Simulation summary

According to optB88-vdW on rev-vdW-DF2 geometries, an ordered monolayer of the phosphonic acid C11H26NO3P (R-PO(OH)2 → RPO3H* + ½ H2, R = 11-aminoundecyl) on clean Al(111) (surface density 4.84 molecules per nm², 1 in each cell) (remark: not checked against measurements; noisy by about 0.05 eV) has a work function of the uncoated surface of 4.26 eV.
At the r2SCAN ΔSCF on r2SCAN+rVV10 geometries level, a Ru atom (bonded to H and 6 C, and to 2 Si and Ni of the surface) of intact adsorbed RuCp2 on bare, unpassivated NiSi(010) (space group No. 62, Pnma setting, b shortest) (adsorbate coverage of 0.89 per nm²) (remark: not checked against measurements; the thin slab distorts; the surface is metastable, as it has a lower form; partly dissociated, with a bond stretched by over 18%; less sure for a transition metal in a compound) shows a core-level Ru 3d5/2 binding-energy shift (relative to Ru bonded to 10 C in gaseous RuCp2, after adding the adsorbate-free surface's work function) of -0.96 eV, an initial-state part of the Ru 3d5/2 shift (relative to Ru bonded to 10 C in gaseous RuCp2, after adding the adsorbate-free surface's work function) of 1.89 eV and a final-state (screening) part of the Ru 3d5/2 shift (relative to Ru bonded to 10 C in gaseous RuCp2, after adding the adsorbate-free surface's work function) of -2.85 eV.
At the r2SCAN with HSE06 band edges level, interstitial cobalt in bixbyite dysprosium oxide (Δμi = 0 for all elements, relative to the elemental phases) (remark: a lower state may be missing; the guest's 4f shell is frozen; not checked against measurements) shows a formation energy with Fermi level in mid gap of 1.99 eV and a most stable charge with Fermi level in mid gap of 1 e.
At the DD-r2SCAN level, substitutional arsenic on the silicon site neighboring substitutional chlorine on the carbon site in 4H-silicon carbide (P6_3mc) (energetically preferred configuration in each charge state) (remark: not checked against measurements) shows a transition level above valence band (+1/0) of 2.66 eV, a pressure coefficient of the transition level's height above the valence band (+1/0) of 6 meV/GPa and a pressure coefficient of the transition level's depth below the conduction band (+1/0) of -3 meV/GPa.
According to ωB97X-D3(BJ), AlF3 + GeH4 → AlHF2 + GeH3F (gas-phase ligand exchange) has a Al-F distance (reacting bond in the first reactant) of 1.64 Å, a Al-F Mayer bond order (reacting bond in the first reactant) of 1.15, a Hirshfeld charge on the Al in the first reactant of 0.86 e, a Ge-H distance (reacting bond in the second reactant) of 1.53 Å, a Ge-H Mayer bond order (reacting bond in the second reactant) of 0.96 and a Hirshfeld charge on the Ge in the second reactant of 0.24 e.
According to HSE06 on r2SCAN geometries, a Ga atom (bonded to 5 O at 1.90 to 2.07 Å) in amorphous oxide of In and Ga in the atomic ratio 3:1 (no defects, quench #8) (remark: such values missed their lab check; a learned potential made the glass) has a quadrupole coupling C_Q of ⁷¹Ga of -13.0 MHz.
According to harmonic transition-state theory on r2SCAN+rVV10//rev-vdW-DF2, the reaction Sc(Me-amd)3* → Sc(Me-amd)2* + Me-amd* on Al/Sc-terminated Al3Sc(111) precovered with 2.0 Me-amd per nm² (2.03 nm² cell, Me-amd: N,N'-dimethylacetamidinate) (remark: the same calculation in rev-vdW-DF2 missed its lab check on clean surfaces' barriers; the layer rearranges into a higher form than its reference, and a lower one may exist; may be too fast, as any rise to the separated fragments isn't counted) has a log10 of the forward rate constant in s⁻¹ (200 °C) of -3.9, a log10 of the forward rate constant in s⁻¹ (300 °C) of -1.7 and a log10 of the forward rate constant in s⁻¹ (400 °C) of -0.2.
At the DD-PBE0 on HSE06 geometries level, Tc on Al's site in wurtzite AlN (P63mc) (charge +2, spin 1, about C3v symmetry, nucleus: Tc with 4 N at 1.89 to 1.94 Å, part of the defect and with the most spin) shows a net spin on the atom (in its Voronoi cell) of 1.471 electrons.
According to DD-PBE0 on HSE06 geometries, Ti on Hf's site next to interstitial O in HfO2 (Pca21) (charge +1, spin 1/2, about C1 symmetry, nucleus: O with 1 O at 1.31 Å, 1 Ti at 2.16 Å and 1 Hf at 2.22 Å, part of the defect and with the most spin) (remark: this charge is never the stable one; the electron may be partly the host's own) has an isotropic ¹⁷O hyperfine coupling a of -39.9 MHz, an axial ¹⁷O hyperfine coupling b (A∥ = a + 2b) of -88.4 MHz and a net spin on the atom (in its Voronoi cell) of 0.491 electrons.
At the r2SCAN on an unrelaxed geometry taken from a crystal level, gaseous Ir(thd)3 (from the crystal with space group C2/c, 4 formula units per primitive cell, hypothetical packing copied from the Sc analogue, an ordered model of a disordered crystal) shows an energy of the S = 1 state relative to the S = 0 state of 174 kJ/mol.
At the ωB97M-V//ωB97X-D3(BJ) level, the gas-phase protolysis Mo((CH3)3CN)2Cl2 + CH3OH → Mo((CH3)3CN)2(CH3O)Cl + HCl (remark: this method missed its lab check on activation energies; the saddle lies below the separated products) shows an activation enthalpy at 298 K (from separated reactants, singlet path) of 29.8 kJ/mol.
According to HSE, an interstitial H atom near the interface of Al2O3 with Al0.25Ga0.75N(0001) (N-face (000-1) Al0.25Ga0.75N against a-Al2O3, interface 2, 4.6 Å into the amorphous side, neighbours 1 O (charge +1) or 2 Al (charge -1)) (remark: one site in one model; a metastable level; this method missed its lab check) has a transition level above valence band of Al0.25Ga0.75N (0/-1) of 1.44 eV, a transition level below conduction band of Al0.25Ga0.75N (0/-1) of 2.27 eV, a transition level above valence band of amorphous Al2O3 (0/-1) of 2.11 eV and a transition level below conduction band of amorphous Al2O3 (0/-1) of 3.33 eV.
At the r2SCAN ΔSCF level, an O atom (neighbours Ga at 1.86 Å (which has 4 O), Ga at 1.98 Å (5 O), Zn at 2.01 Å (4 O), Zn at 2.18 Å (5 O); 3.94 Å from the defect) at interstitial H (charge -1; as H on metal; nearest metals Zn at 1.6 Å, Zn at 1.7 Å, Ga at 3.2 Å, Ga at 3.2 Å and Ga at 3.5 Å) in amorphous oxide of Ga and Zn in the atomic ratio 1:1 (remark: not checked against measurements; a learned potential made the glass; usually not the lowest form at this charge; includes a lasting rearrangement of the glass; without the cell's charged background, about 0.2 eV higher per unit of positive charge) shows a core-level O 1s binding-energy shift (relative to its element's mean in the defect-free film) of -0.04 eV.
At the r2SCAN ΔSCF on HSE06 geometries level, an added F atom (bonded to 1 Si at 1.59 Å; 0.7 Å into the amorphous SiO2 from the Si/SiO2 interface at the channel's lower face) at a Si dangling bond (backed by two Si and one O) with added F (charge 0; at the Si/SiO2 interface at the channel's lower face) in a stack of HfO2/SiO2 on Si(001) (model 2) (remark: atoms' shifts narrowly missed their lab check; one small model of the interface) shows a core-level F 1s binding energy (from the valence band maximum of Si, calibrated to one measured line) of 685.55 eV.
At the HSE06 on r2SCAN geometries level, an O atom (bonded to 2 In and 1 Ga at 1.79 to 2.17 Å) in amorphous In-Ga oxide (In:Ga = 2:1) (defect-free, quenched sample 5) (remark: such values missed their lab check; a learned potential made the glass) shows a quadrupole coupling C_Q of ¹⁷O of 5.23 MHz.
At the optB86b-vdW on r2SCAN geometries level, substitutional beryllium on the titanium site in titanium aluminum carbide Ti2AlC (P6_3/mmc) (remark: not checked against measurements) shows a solution energy (against bulk Be and bulk Ti) of 2.80 eV.
According to HSE, a vacant O site near the interface of (001)-oriented monoclinic HfO2 on amorphous SiO2 (0.8 Å into the monoclinic HfO2 from interface 2, total charge 0, reaction: among the atoms of the O vacancy + H2, a step that forms Hf-H) (remark: one path at one site in one model; not checked against measurements) has an energy of the final state relative to the neutral site alone and H2 in the gas of -2.03 eV.
According to HSE06 (partly with r2SCAN force constants) + T-matrix and Boltzmann transport, interstitial N in bixbyite In2O3 (Ia-3) (charge +3, no free-carrier scattering, 1e20 defects/cm³) (remark: the same calculation in r2SCAN missed its lab check on dopants that give free carriers; the defect's scattering is probably a little low; rough, as an atom is too loosely held to be harmonic) has a mean phonon-defect scattering rate (0.5 THz) of 0.15 ns⁻¹, a mean phonon-defect scattering rate (1 THz) of 2.3 ns⁻¹, a mean phonon-defect scattering rate (1.5 THz) of 12 ns⁻¹, a mean phonon-defect scattering rate (2 THz) of 45 ns⁻¹, a mean phonon-defect scattering rate (3 THz) of 130 ns⁻¹ and a mean phonon-defect scattering rate (4 THz) of 120 ns⁻¹.
According to rev-vdW-DF2, the band of the C-C stretch of CH3 bonded to C (mixed with the wag of CH2 bonded to C and Si; one mode per cell) at the reacting site after the step N-H* + Si(nPr)(OMe)3 → N-Si(nPr)(OMe)2* + MeOH on β-Si3N4(0001) surface terminated with 6.0 NH2 and 6.0 NH per nm² (1.5 nm² surface cell) (remark: the product may have lower forms) has a mean length of the stretching bonds of 1.529 Å.
According to r²SCAN, Mn substituting for Co at the B20 CoSi(001)/O-terminated α-quartz SiO2(0001) coincidence interface (solute coverage 1 atom per 1.54 nm², 8:7 coincidence cell, 0° rotation, SiO2 strained 2.9% and 1.8%) (remark: this method missed its lab check; an idealized interface, with no sites tried inside the SiO2; the partner has distorted; r2SCAN probably overstates its magnetism; the host has moments that may be an artifact; the interface was relaxed in a higher electronic state; the conductor would break within itself first; the fracture surfaces are metastable; the bare oxygen-rich face may have a lower form) has a Rice-Wang change in the work of separation per solute atom (negative if embrittling) (solute on the CoSi fracture surface) of -0.06 eV and a change in the work of separation per area (solute on the CoSi fracture surface) of -0.01 J/m².
At the rev-vdW-DF2//r2SCAN+rVV10 level, SiMe3Cl adsorbed on bare diamond(100), with symmetric dimers (2×1) (coverage 0.99 per nm², reacted: split into SiC2H6Cl (on C) and CH3 (on C), 1 Si-C bond opened) (remark: the same calculation in r2SCAN+rVV10 missed its lab check; other products may be lower) shows a reactive adsorption energy from the gas (negative if exothermic) of -3.09 eV.
At the r2SCAN+rVV10 level, Hf(NMe2)4 adsorbed on GaN(10-10), with one OH on each top Ga and one H on each top N (coverage 1.01 per nm², reacted: split into HfC6H18N3 (on O) and C2H7N (with H from the surface, unbound), 1 Hf-N bond opened) (remark: not checked against measurements; other products may be lower) shows a reactive adsorption energy from the gas (negative if exothermic) of -2.37 eV.
According to harmonic transition-state theory on RPBE//rev-vdW-DF2, the reaction Mo(CH2CHCH2)Cp(CO)2* → Mo(cyclo[CCHCHCHCH])(CH2CHCH2)(CO)2* + H* on Mo(321) precovered with 10.8 NH per nm² (supercell area of 1.67 nm²) (remark: the barrier may be far too high, as the top wasn't joined to the reactant; any barrier to entering the layer is left out; no saddle, as the path falls straight to the products; may be too fast, as any rise to the separated fragments isn't counted) has a log10 of the reaction probability per collision from the gas (300 °C, if the layer doesn't block it) of -22.8.
According to GGA-PBEsol, chlorine impurity at the (11-24)[1-100] symmetric tilt boundary in hexagonal close-packed ruthenium (one segregated atom for every 0.65 nm² of boundary) (remark: the same calculation in r2SCAN missed its lab check) has a segregation energy from a substitutional site in bulk Ru (negative if bound) (most stable site) of -1.93 eV.
According to rev-vdW-DF2, HBr adsorbed on the (110) facet of tetragonal-phase MoSi2 terminated by molybdenum and silicon has a zero-point energy change on adsorption of 0.03 eV, a net Bader charge on the adsorbate of 0.00 e, a work function change on adsorption (one adsorbate per 1.25 nm²) of -0.31 eV and a highest harmonic wavenumber of the adsorbate of 2261 cm-1.
According to r²SCAN, an O atom (bonded to 1 In and 2 Ga; 3.57 Å from the defect) at interstitial H (charge +1; as a hydroxyl; nearest metals Ga at 2.5 Å, In at 2.6 Å, In at 2.8 Å, In at 2.8 Å and In at 3.1 Å) in amorphous In-Ga-Zn oxide (In:Ga:Zn = 2:3:1) (remark: not checked against measurements; a learned potential made the glass; without the cell's charged background, about 0.2 eV higher per unit of positive charge; with the core hole its sign may differ) has an initial-state O 1s binding-energy shift (relative to its element's mean in the defect-free film) of -0.04 eV and an initial-state O 1s binding-energy shift (relative to the same atom without the defect) of 0.09 eV.
At the rev-vdW-DF2//r2SCAN+rVV10 level, the reaction Cd* + 2 F* + Hacac(g) → Cd vacancy + CdF(acac)(g) + HF(g) at a top Cd atom (originally bonded to 7 F) on CdF2 (111) surface (1.50 nm² supercell) (remark: r2SCAN+rVV10 missed its lab check on which materials etch) shows an overall reaction energy per atom removed of 3.55 eV.
At the DD-PBE0 on HSE06 geometries level, substitutional rhodium on the tin site in cassiterite (tin dioxide) (charge 0, spin 1/2, about D2h symmetry, nucleus: O with 1 Rh at 1.97 Å and 2 Sn at 2.10 Å, 1.97 Å from the atom with the most spin, mean of 2 alike) shows an isotropic ¹⁷O hyperfine coupling a of -8.22 MHz, an axial ¹⁷O hyperfine coupling b (A∥ = a + 2b) of -16.9 MHz, a quadrupole coupling eQVzz/h of ¹⁷O of 5.81 MHz and a net spin on the atom (in its Voronoi cell) of 0.096 electrons.
According to PBEsol on HSE06 geometries, substitutional oxygen on the phosphorus site neighboring substitutional tellurium on the phosphorus site in 3C-gallium phosphide (charge +1, spin 1/2, about C1 symmetry, nucleus: P with 4 Ga at 2.32 to 2.37 Å, 2.37 Å from the atom with the most spin) (remark: this charge is never the stable one; the isotropic part lacks core polarization; in a test radical the isotropic part was over 25% off the all-electron value) has an isotropic ³¹P hyperfine coupling a of 51.6 MHz and an axial ³¹P hyperfine coupling b (A∥ = a + 2b) of 13.5 MHz.
According to r²SCAN, wurtzite ZnO with 8.33% Na and 8.33% Sc on the cation sublattice (σ = 0, single SQS configuration, Zn40Na4Sc4O48) (remark: the same calculation in r2SCAN+rVV10 missed its lab check) has an optical permittivity perpendicular to c of 4.06 and an optical permittivity along c of 4.11.
At the HSE level, Te-site F in free-standing GaTe single layer (remark: a lower bound, as the guest's own compounds aren't counted; not checked against measurements) shows a formation energy when neutral (Ga-rich, with F from F2 gas) of -2.03 eV and a formation energy when neutral (Te-rich, with F from F2 gas) of -1.09 eV.
According to r²SCAN, cobalt interstitial in amorphous MgSiO3 (net charge +2, Fermi energy at midgap, cell average over ground-state sites) (remark: not checked against measurements; a learned potential made the glass; the glass settled further in some cells) has a solution energy (against bulk Co) of 1.62 eV and a solution energy (against a free Co atom) of -3.00 eV.